First-principles data

Compound & Symmetry & System & Method & Result \\
\hline
LiCu2O2 & Pnma & - & a learned potential, on slabs that it relaxed and DFT didn't & average surface energy of the equilibrium crystal shape from slabs relaxed with a machine-learned potential rather than DFT 0.686 J/m^2; relative area of the predominant {hkl} family on the equilibrium crystal shape (ECS), from MLIP-optimized slabs without DFT reoptimization 53 %; flatness of the equilibrium crystal shape from slabs relaxed with a machine-learning potential rather than DFT 1.79; elongation of the equilibrium crystal shape from slabs relaxed with a machine-learned potential rather than DFT 1; Wulff shape sphericity (MLIP-relaxed slabs, no DFT relaxation) 0.77 \\
GaAl4Sb5 & Imm2 & - & a learned potential, on slabs that it relaxed and DFT didn't & average surface energy of the equilibrium crystal shape from slabs relaxed with a machine-learned potential rather than DFT 0.77 J/m^2; relative area of the predominant {hkl} family on the equilibrium crystal shape (ECS), from MLIP-optimized slabs without DFT reoptimization 62 %; flatness of the equilibrium crystal shape from slabs relaxed with a machine-learning potential rather than DFT 1.04; elongation of the equilibrium crystal shape from slabs relaxed with a machine-learned potential rather than DFT 1; Wulff shape sphericity (MLIP-relaxed slabs, no DFT relaxation) 0.91 \\
Ba3Y2O6 & I4/mmm & - & a learned potential, on slabs that it relaxed and DFT didn't & average surface energy of the equilibrium crystal shape from slabs relaxed with a machine-learned potential rather than DFT 0.82 J/m^2; relative area of the predominant {hkl} family on the equilibrium crystal shape (ECS), from MLIP-optimized slabs without DFT reoptimization 52 %; flatness of the equilibrium crystal shape from slabs relaxed with a machine-learning potential rather than DFT 1; elongation of the equilibrium crystal shape from slabs relaxed with a machine-learned potential rather than DFT 1.01; Wulff shape sphericity (MLIP-relaxed slabs, no DFT relaxation) 0.91 \\
GaSr$_3$P$_3$ & Cmce, orthorhombic & face: (2 0 1) & a learned potential, on slabs that it relaxed and DFT didn't & average surface energy of the equilibrium crystal shape from slabs relaxed with a machine-learned potential rather than DFT 0.66 J/m^2; relative area of the predominant {hkl} family on the equilibrium crystal shape (ECS), from MLIP-optimized slabs without DFT reoptimization 35 %; flatness of the equilibrium crystal shape from slabs relaxed with a machine-learning potential rather than DFT 1.04; elongation of the equilibrium crystal shape from slabs relaxed with a machine-learned potential rather than DFT 1.22; Wulff shape sphericity (MLIP-relaxed slabs, no DFT relaxation) 0.856; proportion of the equilibrium habit covered by {201} faces, based on MLP-relaxed slabs without DFT re-relaxation 0.00 % \\
Ge2SbTe4 & C2/m & - & a learned potential, on slabs that it relaxed and DFT didn't & average surface energy of the equilibrium crystal shape from slabs relaxed with a machine-learned potential rather than DFT 0.33 J/m^2; relative area of the predominant {hkl} family on the equilibrium crystal shape (ECS), from MLIP-optimized slabs without DFT reoptimization 28 %; flatness of the equilibrium crystal shape from slabs relaxed with a machine-learning potential rather than DFT 1.273; elongation of the equilibrium crystal shape from slabs relaxed with a machine-learned potential rather than DFT 1.06; Wulff shape sphericity (MLIP-relaxed slabs, no DFT relaxation) 0.92 \\
ScHo$_3$O$_6$ & R$\bar{3}$, rhombohedral & - & a learned potential, on slabs that it relaxed and DFT didn't & average surface energy of the equilibrium crystal shape from slabs relaxed with a machine-learned potential rather than DFT 1.49 J/m^2; relative area of the predominant {hkl} family on the equilibrium crystal shape (ECS), from MLIP-optimized slabs without DFT reoptimization 22 %; flatness of the equilibrium crystal shape from slabs relaxed with a machine-learning potential rather than DFT 1.07; elongation of the equilibrium crystal shape from slabs relaxed with a machine-learned potential rather than DFT 1; Wulff shape sphericity (MLIP-relaxed slabs, no DFT relaxation) 0.94 \\
Zr$_3$GeO$_8$ & I$\bar{4}$2m, tetragonal & face: (0 0 1) & a learned potential, on slabs that it relaxed and DFT didn't & average surface energy of the equilibrium crystal shape from slabs relaxed with a machine-learned potential rather than DFT 1.77 J/m^2; relative area of the predominant {hkl} family on the equilibrium crystal shape (ECS), from MLIP-optimized slabs without DFT reoptimization 39 %; flatness of the equilibrium crystal shape from slabs relaxed with a machine-learning potential rather than DFT 1.1; elongation of the equilibrium crystal shape from slabs relaxed with a machine-learned potential rather than DFT 1; Wulff shape sphericity (MLIP-relaxed slabs, no DFT relaxation) 0.96; proportion of the equilibrium habit covered by {001} faces, based on MLP-relaxed slabs without DFT re-relaxation 10 % \\
Lu$_2$CaO$_4$ & Pnma, orthorhombic & - & a learned potential, on slabs that it relaxed and DFT didn't & average surface energy of the equilibrium crystal shape from slabs relaxed with a machine-learned potential rather than DFT 1.45 J/m^2; relative area of the predominant {hkl} family on the equilibrium crystal shape (ECS), from MLIP-optimized slabs without DFT reoptimization 30 %; flatness of the equilibrium crystal shape from slabs relaxed with a machine-learning potential rather than DFT 1.08; elongation of the equilibrium crystal shape from slabs relaxed with a machine-learned potential rather than DFT 1.152; Wulff shape sphericity (MLIP-relaxed slabs, no DFT relaxation) 0.93 \\
BaZn2O3 & Immm & - & a learned potential, on slabs that it relaxed and DFT didn't & average surface energy of the equilibrium crystal shape from slabs relaxed with a machine-learned potential rather than DFT 1.08 J/m^2; relative area of the predominant {hkl} family on the equilibrium crystal shape (ECS), from MLIP-optimized slabs without DFT reoptimization 17 %; flatness of the equilibrium crystal shape from slabs relaxed with a machine-learning potential rather than DFT 1.19; elongation of the equilibrium crystal shape from slabs relaxed with a machine-learned potential rather than DFT 1.02; Wulff shape sphericity (MLIP-relaxed slabs, no DFT relaxation) 0.97 \\
Cu$_3$RuSc$_4$ & P4/mmm, tetragonal & - & a learned potential, on slabs that it relaxed and DFT didn't & average surface energy of the equilibrium crystal shape from slabs relaxed with a machine-learned potential rather than DFT 1.82 J/m^2; relative area of the predominant {hkl} family on the equilibrium crystal shape (ECS), from MLIP-optimized slabs without DFT reoptimization 29 %; flatness of the equilibrium crystal shape from slabs relaxed with a machine-learning potential rather than DFT 1.131; elongation of the equilibrium crystal shape from slabs relaxed with a machine-learned potential rather than DFT 1; Wulff shape sphericity (MLIP-relaxed slabs, no DFT relaxation) 0.97 \\
VMnBiO$_5$ & P$\bar{1}$, triclinic & - & a learned potential, on slabs that it relaxed and DFT didn't & average surface energy of the equilibrium crystal shape from slabs relaxed with a machine-learned potential rather than DFT 0.67 J/m^2; relative area of the predominant {hkl} family on the equilibrium crystal shape (ECS), from MLIP-optimized slabs without DFT reoptimization 20 %; flatness of the equilibrium crystal shape from slabs relaxed with a machine-learning potential rather than DFT 1.15; elongation of the equilibrium crystal shape from slabs relaxed with a machine-learned potential rather than DFT 1.07; Wulff shape sphericity (MLIP-relaxed slabs, no DFT relaxation) 0.91 \\
LaGaSn & Cmcm & - & a learned potential, on slabs that it relaxed and DFT didn't & average surface energy of the equilibrium crystal shape from slabs relaxed with a machine-learned potential rather than DFT 0.71 J/m^2; relative area of the predominant {hkl} family on the equilibrium crystal shape (ECS), from MLIP-optimized slabs without DFT reoptimization 22 %; flatness of the equilibrium crystal shape from slabs relaxed with a machine-learning potential rather than DFT 1.076; elongation of the equilibrium crystal shape from slabs relaxed with a machine-learned potential rather than DFT 1.03; Wulff shape sphericity (MLIP-relaxed slabs, no DFT relaxation) 0.97 \\